| Compound | Symmetry | Functional | Remark | Formation enthalpy [eV per atom] |
|---|---|---|---|---|
| MgAl2B6 | P6/mmm | r2SCAN | - | -0.13 |
| Hf$_3$VCN$_3$ | I4mm | PET-OMat-S (machine-learned potential) | not the ground state | -1.43 |
| V$_2$H | C222 | SCAN | - | -0.20 |
| Ta$_3$TiV$_2$C$_6$ | P3m1 | vdW-DF-C09 | doubtful: it includes the strain energy of another functional's geometry | -0.72 |
| ZrAuInSn | Pmmm | SCAN | - | -0.48 |
| ReAlSi | I4mm | PBEsol | - | -0.51 |
| Nb6PdRh | Pm-3 | LDA | - | -0.23 |
| CaLiZrIn | F-43m | RPA@r2SCAN | - | -0.04 |
| CsMgAgTe$_2$ | I$\bar{4}$m2 | PET-OMat-S (machine-learned potential) | - | -0.81 |
| Bi$_4$Se$_3$O$_4$ | Amm2 | SCAN+rVV10 | doubtful: it includes the strain energy of another functional's geometry | -0.83 |
| AlB2-type ScZn$_2$ | - | HSE06 | doubtful: it includes the strain energy of another functional's geometry | -0.37 |
| ordered Hg$_{0.5}$Zn$_{0.5}$SnBi$_2$ | I$\bar{4}$ | mBEEF | doubtful: it includes the strain energy of another functional's geometry | 0.04 |
| Ca$_4$Cu$_3$AuGa$_2$ | Cm | r2SCAN | - | -0.42 |
| ordered LiMg$_{0.5}$Hg$_{0.5}$N | R3m | WC | doubtful: it includes the strain energy of another functional's geometry | -0.19 |
| Pb$_2$ZnSnSe$_4$ | P2/m | r2SCAN | - | -0.52 |
| B6AsP3Sb2 | P1 | PET-MAD-S 1.6+D3(BJ) (machine-learned potential) | - | -0.11 |